Computed values

## Ga adatom on W(100)
transition-state theory on PBEsol with r2SCAN+rVV10's prefactor results
remark: the same calculation in r2SCAN+rVV10 missed its lab check on barriers; the prefactor is assumed, and may be tenfold off
rate per path of exchange with a surface atom (25 °C): 1.7e-19 s⁻¹
rate per path of exchange with a surface atom (100 °C): 3.7e-13 s⁻¹
rate per path of exchange with a surface atom (250 °C): 6.1e-06 s⁻¹
rate per path of exchange with a surface atom (400 °C): 0.061 s⁻¹

## a single Mo adatom on Al(111)
transition-state theory on PBEsol with r2SCAN+rVV10's prefactor results
remark: the same calculation in r2SCAN+rVV10 missed its lab check on barriers; the search for paths was incomplete; a lower route may have been missed; functionals disagree on its spin; the prefactor is assumed, and may be tenfold off; only a scale, as the barrier is under 3 kT
rate per path of exchange with a surface atom (400 °C): 2.6e+11 s⁻¹

## a single V adatom on Rh(110)
transition-state theory on RPBE with PBEsol's prefactor results
remark: the same calculation in r2SCAN+rVV10 missed its lab check on barriers; the adatom is metastable, as it's lower once it enters or rearranges the surface; functionals disagree on its spin; the prefactor is assumed, and may be tenfold off; only a scale, as the barrier is under 3 kT
rate per path of exchange with a surface atom (400 °C): 1.1e+11 s⁻¹

## Si adatom on Mo(211)
transition-state theory on r2SCAN+rVV10 results
remark: this method missed its lab check on barriers; the slab's magnetism may be an artefact; the prefactor is assumed, and may be tenfold off
rate per path of exchange with a surface atom (25 °C): 5.8e-18 s⁻¹
rate per path of exchange with a surface atom (100 °C): 5.9e-12 s⁻¹
rate per path of exchange with a surface atom (250 °C): 4.2e-05 s⁻¹
rate per path of exchange with a surface atom (400 °C): 0.26 s⁻¹

## isolated Al adatom on Au(111) under 3% biaxial compressive strain
transition-state theory on RPBE with r2SCAN+rVV10's prefactor results
remark: not checked against measurements; the prefactor is assumed, and may be tenfold off
rate per path of exchange with a surface atom (25 °C): 2.7e+10 s⁻¹
rate per path of exchange with a surface atom (100 °C): 7.2e+10 s⁻¹

## isolated Co adatom on Cu(111) whose top layer contains Mg at a fraction of 1/4
transition-state theory on RPBE with r2SCAN+rVV10's prefactor results
remark: not checked against measurements; the added element's arrangement is assumed; the prefactor is assumed, and may be tenfold off
rate per path of exchange with a surface atom (25 °C): 240 s⁻¹
rate per path of exchange with a surface atom (100 °C): 29000 s⁻¹
rate per path of exchange with a surface atom (250 °C): 6.6e+06 s⁻¹
rate per path of exchange with a surface atom (400 °C): 1.4e+08 s⁻¹